Calculated properties

- Cu4CaP2 in No. 166, compare: structure: RPBE against the same structure energy in RPBE above the lower structure in its try's report 37 meV per atom
- UO2(SO4) (uranyl sulfate) in No. 84, compare: structure: RPBE against the same structure energy in RPBE above the lower structure in its try's report 4 meV per atom
- PtSrGe in No. 62, compare: structure: RPBE against the same structure energy in RPBE above the lower structure in its try's report 129 meV per atom
- CuTe (copper monotelluride) in No. 216, compare: structure: RPBE against the same structure energy in RPBE above the lower structure in its try's report 55 meV per atom